Calculated properties

Formula	Symmetry	Case	Method	Result
LuCoH3	Cmcm	(100) surface, 3.5 Å film	MACE-MPA-0 (machine-learned potential)	surface energy 1.14 J/m2
(101̄0)-oriented Cs₃F₂Cl surface	P3̄m1	11.4 Å thin film	r²SCAN	ionization energy 5.59 eV
MgYAuAg	F4̄3m	-	r²SCAN	lowest optical phonon at the zone centre (negative if imaginary) 64.17 cm⁻¹
(100)-oriented InGa₃Al₂N₆ surface	C2	9.6 Å thin film	r²SCAN+D3(BJ)	ionization energy 5.88 eV
(110)-oriented Co₂NiCu₂ surface	I4mm	3.5 Å thin film	r²SCAN	net moment 0.93 μB/atom
(100)-oriented SrPdNiAl₅ surface	Imm2	10.1 Å thin film	r²SCAN	density of states within about 0.2 eV of the Fermi level 0.530 states/eV per atom
Te₂As₂S	C2/m	-	LDA (VWN)	calculated band gap 0.40 eV
(100)-oriented orthorhombic sodium tetrafluoroborate surface	-	6.8 Å thin film	DFT-LDA	ionization energy 9.72 eV
Cs₂RhF₄Cl₂	I4/mmm	-	r²SCAN	largest spin moment on one atom 0.666 μB
IrNiCu2	P4mm	(110) surface, 7.4 Å film	MGGAC	calculated band gap 0.00 eV
Th2S2SeH2	R-3m	-	rVV10	bulk modulus 50 GPa
TiGeTe₆	C2/m	2D form, 2 ML	optB86b-vdW	electron affinity 4.57 eV
(110)-oriented YScZnIn surface	F4̄3m	7.5 Å thin film	GGA-PBEsol	work function 3.83 eV
(101)-oriented Sc₂ZrCo₃ surface	P4/mmm	11.8 Å thin film	r²SCAN	density of states within about 0.2 eV of the Fermi level 0.454 states/eV per atom; spin polarisation near the Fermi level 32.21 %; largest spin moment on one atom 1.276 μB
Ga₄Al₃In₃P₄Sb₆	Cm	-	r²SCAN	mean electron mass 0.12 m_e
Y2RuAgC	P4/mmm	B substituting for C, 1 in 6	GGA-PBEsol	density of states within about 0.4 eV of the Fermi level 0.516 states/eV per atom